Crystal; Case; Method; Remark; (3+/2+) defect level above the top of the valence band [eV]; (3+/2+) defect level below the bottom of the conduction band [eV]
bixbyite Sc2O3; point defect W_i; r2SCAN with HSE06 band edges; "a lower state may be missing; spin-orbit coupling matters here, and is left out; less sure for a partly filled d or f shell; an unsure finite-size correction; a charge may not be stable; the host's gap may be too narrow"; 2.84; 2.85